{"compound": "NiSiO3 (nickel metasilicate)", "space_group": "C2/c, No. 15", "system": "(001)-oriented surface, 7.3 Å film", "method": "HSE06", "largest on-site spin moment [Bohr magnetons]": 1.756}
{"compound": "CrCo2 intermetallic", "space_group": "Cmcm, No. 63", "system": "(010)-oriented surface, 6.4 Å film", "method": "GGA-PBEsol", "net magnetization [μB per atom]": 0.4}
{"compound": "S3Se5Sn3Ti", "space_group": "Pm, No. 6", "system": "2D sheet, 1 layer", "method": "HSE06+D3", "remark": "doubtful", "ionisation energy [eV]": 6.6}
{"compound": "ordered In0.25Al0.75Sb", "space_group": "R3m, No. 160", "system": "(11-20)-oriented surface, 8.8 Å film", "method": "PET-OMAD-S+D3(BJ) (machine-learned potential)", "surface formation energy [J m-2]": 0.8}